* a-InGaZnO4 (cooling rate 270 K/ps), O atom (bonded to 2 Ga and 1 Zn; 3.62 Å from the defect) at an O vacancy holding one H (charge -1; as H on metal; the missing O was bonded to 1 In and 3 Zn; nearest metals In at 1.6 Å, In at 1.8 Å, Zn at 2.0 Å, Zn at 3.6 Å and In at 3.9 Å): LAK on r2SCAN geometries (remark: such values missed their lab check; a learned potential made the glass; metals trap two of the electrons, and in HSE06 such forms are almost never as stable as charge +1; includes a lasting rearrangement of the glass) quadrupole coupling C_Q of ¹⁷O 3.56 MHz